[DFT-PBEsol] Fe9Al2In10 (C2): density = 8.247 g/cm³, mean distance to the nearest neighbour = 2.567 Å, lattice constant a = 10.39 Å, lattice constant b = 8.176 Å, lattice constant c = 8.304 Å, β of the conventional cell = 103.4 °
[DFT-PBEsol] PbSn5SeS5 (P1): density = 5.890 g/cm³, mean distance to the nearest neighbour = 2.843 Å, lattice constant a = 7.102 Å, lattice constant b = 7.102 Å, lattice constant c = 7.113 Å, mean distance from Se to its 6 nearest neighbours = 2.957 Å